First-principles data

Compound  System  Theory  Remark  Angle of the mode eigenvector to a ⟨110⟩ axis at the second of the defect's two oxygen atoms [°]
zinc-blende aluminum arsenide  (O_As + O_As) complex, charge +2, C2v symmetry, local vibrational mode: the 3rd highest of 10 found about its light atoms, shared by the defect's O and O  r2SCAN  further local modes may be missing  14